First-principles data

formula, space group, system, method, electron affinity (EA) [eV]
SrCrF4, I4/mcm, "(101) surface, ending in F over Sr, from the bulk band edges", HSE06, 0.28
Ca3C3Cl2, #63, "(1 0 0) surface, top layer Ca3C3Cl2, then Ca3C3Cl2, from the bulk band edges", HSE06, 2.20